CoFeB2 (Pmn2_1, orthorhombic) (-1.5% (010) biaxial strain) was studied in PBEsol, where its net moment equals 0.28 μB per atom.
Within PBEsol, Cu2AgCo2 (C2/m, monoclinic) (+1% uniaxial deformation along [001]) is found to have a net moment of 0.65 μB per atom.
Within r²SCAN, pyrolusite (MnO2) (-1% (001) biaxial strain) is found to have a net moment of 0.00 μB per atom.
VNb2N3 (Immm, orthorhombic) (at 3 GPa) was studied in PBEsol, where its net moment equals 0.14 μB per atom.
Within PBE, MnGa2SnO6 (P-6m2) is found to have a net moment of 0.39 μB per atom.
Within PBE, NiCoB (Ima2, orthorhombic) (-1.5% (001) biaxial strain) is found to have a net moment of 0.20 μB per atom.
NiPd3Co4 (Amm2, orthorhombic) (-1% (001) biaxial strain) was studied in WC, where its net moment equals 1.09 μB per atom.
Ga4Fe9LaC (I4/mcm, tetragonal) was studied in PBE, where its net moment equals 1.05 μB per atom.